First-principles data

Task: estimate the r2SCAN result for HgPuV2O8 (C2/m).
Answer: computed least direct gap 1.28 eV and computed band gap with spin-orbit coupling 1.17 eV

Q: What does r2SCAN give for V$_{2}$Co$_{9}$Al (P4/mmm, No. 123)?
A: The shear modulus is 81.6 GPa, the Young's modulus is 215 GPa, the Poisson ratio is 0.32, the density is 8.29 g/cm³, the hydrostatic bulk modulus is 197 GPa and the universal anisotropy index is 5.0.